pyrochlore Ru2Y2O7, Zn interstitial (Zn_i) by r²SCAN => volume that one added Zn atom takes up 12.7 Å³, change of the cell's net moment with one Zn atom added 0.00 μB
MgRuO4 (P2/c), interstitial Zn by r²SCAN (remark: with one Mg atom pushed out of its site) => volume that one added Zn atom takes up 9.7 Å³